DFT results

Within HSE06 on r2SCAN+rVV10 geometries, a free-standing rutile (P42/mnm) TiO<sub>2</sub>(100) slab with 5 cation layers (nothing adsorbed on either face) (remark: not checked against measurements; the k-mesh can miss a band edge) is found to have an electron affinity (from the bulk band edge, mean of both faces) of 5.09 eV.
Within ωB97M-V//ωB97X-D3(BJ), the gas-phase ion-pair formation e⁻ + BMe2 → BMe⁺ + CH3⁻ + e⁻ (remark: not checked against measurements) is found to have a thermochemical threshold energy at 0 K of 11.86 eV.
Within transition-state theory on optB88-vdW//r2SCAN+rVV10, the reaction O-H* + SiH3(NiPr2) → O-SiH3* + HNiPr2 (SiH3(NiPr2) = (diisopropylamino)silane) on SiOCH, modeled as methylated amorphous SiO<sub>2</sub> with 2.8 Si-CH<sub>3</sub> and 1.4 OH per nm² (cell footprint 1.45 nm², gas pressure set to 10 Pa) (remark: r2SCAN+rVV10 missed its lab check on sticking probabilities; one patch of a glass that a learned potential made; the slab may have a lower form) is found to have a log10 of the net rate per site in s⁻¹, ignoring competing reactions (150 °C) of 3.7, a log10 of the net rate per site in s⁻¹, ignoring competing reactions (250 °C) of 2.5, a log10 of the net rate per site in s⁻¹, ignoring competing reactions (350 °C) of 1.6 and a log10 of the net rate per site in s⁻¹, ignoring competing reactions (450 °C) of 1.0.
Within DFT-r2SCAN, carbon-doped HfO<sub>2</sub>, monoclinic P21/c polymorph, 3.12% cation-site doping (no applied stress, one SQS realization with cell contents Hf<sub>31</sub>CO<sub>64</sub>) (remark: not checked against measurements) is found to have an energy relative to the polar Pca21 phase of -63.6 meV per formula unit.
Within DFT-HSE06, interstitial C next to interstitial H in diamond cubic Si (space group Fd-3m) (in its lowest form at each charge) is found to have a transition level above valence band (+1/0) of 0.57 eV, a pressure coefficient of the transition level's height above the valence band (+1/0) of -11 meV/GPa and a pressure coefficient of the transition level's depth below the conduction band (+1/0) of -7 meV/GPa.
An O atom (bonded to 1 In and 2 Zn at 1.87 to 2.03 Å) in amorphous InGaZnO4 (cooled at 270 K/ps) (defect-free, quenched sample 3) was studied in DFT-r2SCAN (remark: such values missed their lab check; a learned potential made the glass; the sign means little, as η is near 1), where its quadrupole coupling C_Q of ¹⁷O equals 4.22 MHz and its field-gradient asymmetry η equals 0.95.
the surface reaction Al(CH<sub>3</sub>)<sub>2</sub>BrCl* + TiBr<sub>3</sub>* ⟶ Ti(CH<sub>3</sub>)Br<sub>3</sub>* + Al(CH<sub>3</sub>)BrCl* on the Al-terminated Al<sub>3</sub>Ti(110) slab was studied in RPBE//rev-vdW-DF2 (remark: this method puts whole depositions too far uphill; the program warned about an electronic state), where its reaction energy (each species adsorbed separately) equals -0.21 eV.
the gas-phase silylation SnCl4 + Si2H6 → Sn(SiH3)Cl3 + SiH3Cl was studied in transition-state theory with Eckart tunneling on PW6B95-D3(BJ)//ωB97X-D3(BJ) (remark: not checked against measurements), where its log10 of the rate constant in cm³ molecule⁻¹ s⁻¹ (100 °C, high-pressure limit) equals -35.7, its log10 of the rate constant in cm³ molecule⁻¹ s⁻¹ (200 °C, high-pressure limit) equals -31.1, its log10 of the rate constant in cm³ molecule⁻¹ s⁻¹ (300 °C, high-pressure limit) equals -28.1 and its log10 of the rate constant in cm³ molecule⁻¹ s⁻¹ (400 °C, high-pressure limit) equals -26.0.
Within r2SCAN+rVV10, a nonpolar o-phase (Pbcn) Hf<sub>0.5</sub>Zr<sub>0.5</sub>O<sub>2</sub> (111) film with 4 layers of metal ions and vacuum on both sides (Miller indices referred to a 4.9 × 5.7 × 5.2 Å cell, alternating Hf and Zr planes, clean surface) (remark: not checked against measurements; it may have no barrier to the lower form; only metastable) is found to have a mean bond length in cation layer 1 (counted from the face with the higher vacuum level) of 2.053 Å, a mean bond length in cation layer 2 (counted from the face with the higher vacuum level) of 2.086 Å, a mean bond length in cation layer 3 (counted from the face with the higher vacuum level) of 2.087 Å and a mean bond length in cation layer 4 (counted from the face with the higher vacuum level) of 2.058 Å.
Within optB86b-vdW on r2SCAN geometries, silver diffusion by exchange with a vacancy in titanium monocarbide (space group Fm-3m) (substitutional on the C site, paired with V_C) (remark: the same calculation in r2SCAN missed its lab check) is found to have an activation energy of diffusion at a fixed vacancy concentration of 2.93 eV.
the reaction of HCl with the tin silicate model compound Sn(OH)<sub>3</sub>-OSi(OH)<sub>3</sub> to break the Sn–O bond under aqueous conditions (microsolvated by 3 additional H2O, c(preassociated etchant) = 1 mol/L, entering ligand first adds to the metal center) was studied in r2SCAN-D4/SMD//B3LYP-D4 (remark: this method missed its lab check; includes the metal's uptake of water; the metal may hold too few waters; forms with a further bridge, which can be much lower, were left out), where its Gibbs energy of the reactant complex relative to the separated reactants (25 °C) equals -68.6 kJ/mol, its Gibbs energy of the first transition state relative to the separated reactants (Sn-Cl forms, 25 °C) equals -33.2 kJ/mol, its Gibbs energy of the first intermediate relative to the separated reactants (with the bond whole and a new group other than water on the metal, 25 °C) equals -88.2 kJ/mol, its Gibbs energy of the second transition state relative to the separated reactants (2 H transfers, 25 °C) equals -61.5 kJ/mol, its Gibbs energy of the second intermediate relative to the separated reactants (with the bond whole and a new group other than water on the metal, 25 °C) equals -60.4 kJ/mol and its Gibbs energy of the third transition state relative to the separated reactants (Sn-O breaks, 25 °C) equals -42.4 kJ/mol.
CH<sub>2</sub>CH(ads) → CH<sub>2</sub>C(ads) + H(ads) on the W(110) surface was studied in r2SCAN+rVV10//rev-vdW-DF2 (remark: not checked against measurements), where its reaction energy (each species adsorbed separately) equals -0.31 eV.